DFT results

Ag4BrCl3 (space group Amm2) | DFT-HSE06 | theoretical VBM–CBM gap: 2.4 eV
ZnCdMg2O4 (space group I-42m), +2.4% biaxial strain in the (001) plane, other dimensions held | DFT-HSE06 | theoretical VBM–CBM gap: 2.9 eV